## Ti2NbCo3 in Amm2
PBEsol results
atomic volume: 13.2 Å3/atom